compound  system  functional  remark  net spin moment (charge state -1) [μB]  length of the Si atom's shortest bond, to O (charge state -1) [Å]  intrinsic atomic orbital (IAO) charge of the Si atom (charge state -1) [e]  largest Hirshfeld spin of one atom, on Si (charge state -1) [μB]
Si on C's site near the interface of SiO2 on 4H-SiC(11-20)  0.5 Å into the 4H-SiC from interface 1, at a site bonded to 4 Si  HSE06  one site in one model; involves a charge that breaks a bond of the interface's own  1  1.682  0.30  0.20